Simulation summary

Within PBEsol, the Sn4Pd (001) surface [Ccce, #68] (6.4 Å thick film) is found to have a D(E) averaged from about 0.2 eV below to about 0.2 eV above EF of 0.479 states/eV per atom.

the Al2RuCo (110) surface [P4/mmm, #123] (8.2 Å thick film) was studied in PW91, where its D(E) averaged from about 0.2 eV below to about 0.2 eV above EF equals 0.921 states/eV per atom.

MoW2Si6 [C2/m, #12] was studied in PBE (remark: doubtful), where its D(E) averaged from about 0.2 eV below to about 0.2 eV above EF equals 0.088 states/eV per atom.

Within PBEsol, NiFeB2 [P21/m, #11] is found to have a D(E) averaged from about 0.2 eV below to about 0.2 eV above EF of 0.427 states/eV per atom.

the B2 iron rhodium (110) surface [Pm-3m, #221] (6.3 Å thick film) was studied in PBEsol (remark: doubtful), where its D(E) averaged from about 0.2 eV below to about 0.2 eV above EF equals 0.921 states/eV per atom.

Within PW91, the (311) surface of Nb [Im-3m] (4.0 Å film) is found to have a D(E) averaged from about 0.2 eV below to about 0.2 eV above EF of 1.312 states/eV per atom.

Ti2YS4I [P4/mmm, #123] was studied in PBEsol, where its D(E) averaged from about 0.2 eV below to about 0.2 eV above EF equals 0.483 states/eV per atom, its GH equals 30.83 GPa, its polycrystalline Young's modulus (Hill) equals 79.59 GPa, its elastic stiffness coefficient c11 equals 172.9 GPa, its elastic stiffness coefficient c12 equals 63.74 GPa and its elastic stiffness coefficient c13 equals 16.08 GPa.

Within PBEsol, the tetragonal iron hemiboride (101) surface [I4/mcm, #140] (4.8 Å thick film) is found to have a D(E) averaged from about 0.2 eV below to about 0.2 eV above EF of 0.821 states/eV per atom, a spin polarization near the Fermi level of -43.65 % and a largest on-site spin moment of 2.306 μ_B.

Within LDA, ordered PtS0.5Te0.5 [R3m, #160] is found to have a D(E) averaged from about 0.2 eV below to about 0.2 eV above EF of 0.527 states/eV per atom and an average vF of 6.576 10⁵ m/s.

Within r2SCAN, the RuWO4 (100) surface [Cmmm, #65] (10.2 Å thick film) is found to have a D(E) averaged from about 0.2 eV below to about 0.2 eV above EF of 0.567 states/eV per atom.

A sheet of WMoTe4 [Pmn21] (2 layers) was studied in rev-vdW-DF2, where its D(E) averaged from about 0.2 eV below to about 0.2 eV above EF equals 0.206 states/eV per atom.

Within PBE+D3, the AgAu4 (001) surface [C2/m, #12] (18.4 Å thick film) is found to have a D(E) averaged from about 0.2 eV below to about 0.2 eV above EF of 0.298 states/eV per atom.

the BiPb (110) surface [P4/mmm, #123] (10.0 Å thick film) was studied in PBE (remark: doubtful), where its D(E) averaged from about 0.2 eV below to about 0.2 eV above EF equals 0.645 states/eV per atom.

Within r2SCAN, the WTa (100) surface [C2/m, #12] (16.0 Å thick film) is found to have a D(E) averaged from about 0.2 eV below to about 0.2 eV above EF of 0.783 states/eV per atom.

Within PBE, the (110) surface of Fe3CoB2 [Fmm2] (5.4 Å film) is found to have a D(E) averaged from about 0.2 eV below to about 0.2 eV above EF of 0.795 states/eV per atom, a spin polarization near the Fermi level of -43.35 % and a largest on-site spin moment of 2.594 μ_B.

Within LDA, WZrC [P3m1, #156] is found to have a D(E) averaged from about 0.2 eV below to about 0.2 eV above EF of 0.578 states/eV per atom and an average vF of 2.087 10⁵ m/s.

Within PBEsol, Cu2Pt [P21/m, #11] is found to have a D(E) averaged from about 0.2 eV below to about 0.2 eV above EF of 0.449 states/eV per atom.

Within r2SCAN, a two-dimensional crystal of ordered Zr0.5Ti0.5Se2 [P2/m, #10] (layer count 2) (remark: doubtful) is found to have a D(E) averaged from about 0.2 eV below to about 0.2 eV above EF of 0.106 states/eV per atom.

A thin film exposing the (11-20) face of titanium(II) sulfide (slab thickness of about 11 Å) was studied in AM05, where its D(E) averaged from about 0.2 eV below to about 0.2 eV above EF equals 0.806 states/eV per atom.

PbAu2Ca2 [P4/mbm, #127] was studied in PBEsol (remark: doubtful), where its D(E) averaged from about 0.2 eV below to about 0.2 eV above EF equals 0.397 states/eV per atom.

WHfO4 [Cmmm, #65] was studied in WC, where its D(E) averaged from about 0.2 eV below to about 0.2 eV above EF equals 0.732 states/eV per atom.

Within optB88-vdW, the tantalum mononitride (10-10) surface [P-62m, #189] (10.5 Å thick film) is found to have a D(E) averaged from about 0.2 eV below to about 0.2 eV above EF of 0.452 states/eV per atom.

Within r2SCAN, the Cu2ThSi2 (100) surface [I4/mmm, #139] (6.1 Å thick film) (remark: doubtful) is found to have a D(E) averaged from about 0.2 eV below to about 0.2 eV above EF of 0.590 states/eV per atom.

Within PBEsol, the (001) surface of MnFe2 [Fmmm] (5.9 Å film) is found to have a D(E) averaged from about 0.2 eV below to about 0.2 eV above EF of 1.416 states/eV per atom, a spin polarization near the Fermi level of 16.83 % and a largest on-site spin moment of 2.085 μ_B.

Within vdW-DF2, the TiVCN (11-20) surface [R3m, #160] (8.8 Å thick film) is found to have a D(E) averaged from about 0.2 eV below to about 0.2 eV above EF of 0.433 states/eV per atom.

Within PBE, a (110) film of NiAl (about 10 Å thick, with Sn for the outermost Al) is found to have a D(E) averaged from about 0.2 eV below to about 0.2 eV above EF of 0.545 states/eV per atom.

Ti3CN2 [P-3m1, #164] was studied in PBEsol, where its D(E) averaged from about 0.2 eV below to about 0.2 eV above EF equals 0.379 states/eV per atom.

Within PBEsol, Al4CuRu [I422, #97] is found to have a D(E) averaged from about 0.2 eV below to about 0.2 eV above EF of 0.498 states/eV per atom.

A thin film exposing the (110) face of RuHf (slab thickness of about 11 Å) was studied in r2SCAN, where its D(E) averaged from about 0.2 eV below to about 0.2 eV above EF equals 0.537 states/eV per atom.

Within RPBE, a thin film exposing the (010) face of ordered W0.5Mo0.5Si2 (~8 Å thick ({001} of the parent tetragonal lattice), outermost Si replaced by Ge) (remark: doubtful) is found to have a D(E) averaged from about 0.2 eV below to about 0.2 eV above EF of 0.531 states/eV per atom.

Within LDA, 1T-titanium(IV) telluride is found to have a D(E) averaged from about 0.2 eV below to about 0.2 eV above EF of 0.458 states/eV per atom and an average vF of 4.526 10⁵ m/s.

Within PBEsol, the Ti2WZrC4 (11-20) surface [R-3m, #166] (4.7 Å thick film) is found to have a D(E) averaged from about 0.2 eV below to about 0.2 eV above EF of 0.527 states/eV per atom.